First-principles data

Hf3S4Se2 (P-3m1), -1% biaxial strain in the (0001) plane | PBE+D3(BJ) | average volume per atom 22.1 A^3/atom
SnSiO₄ (F222), (001)-plane biaxial strain: -2% | PBE+D3(BJ) | average volume per atom 17.0 A^3/atom
Co₂AgPd (P2/m), uniaxial [001] strain of +1% | PET-OMat-S (machine-learned potential) | average volume per atom 13.9 A^3/atom
TiNbSi₄ (P2₁/m) | r2SCAN | average volume per atom 14.6 A^3/atom